* ordered Si₁.₅Ge₁.₅N₄ (R-3m): PBE+D3(BJ) electron effective mass m* 0.36 m_e
* GaB₃N₃As (Cm): DFT (r2SCAN) electron effective mass m* 0.79 m_e
* In₄Te₂SeS (Pm), 2D form, 1L nanosheet: PBE+D3(BJ) electron effective mass m* 0.21 m_e
* InGaSSe (R3m): PBE+D3(BJ) electron effective mass m* 0.12 m_e
* SnGeS₂Se₂ (Pm): vdW-DF-C09 (remark: doubtful: the gap is so narrow that the bands may be inverted) electron effective mass m* 0.39 m_e
* YScNb₂O₈ (P2): DFT-PBEsol (remark: doubtful) electron effective mass m* 2.11 m_e
* ScInAl₂Zn₂O₈ (Pm): WC electron effective mass m* 0.31 m_e
* brucite MgH2O2 (P-3m1), sheet, 2 layers: PBE+D3(BJ) electron effective mass m* 0.79 m_e
* Ge₃Sn₂SiN₈ (Pm): PW91 electron effective mass m* 0.23 m_e
* 3R-WS₂ (R3m), 2D form, 1L nanosheet: DFT (LDA) electron effective mass m* 0.31 m_e
* ScIn₂Al₂GaN₆ (Cm): DFT-PBE electron effective mass m* 0.21 m_e
* HfSnGeSiO₈ (C2): DFT (r2SCAN) electron effective mass m* 0.71 m_e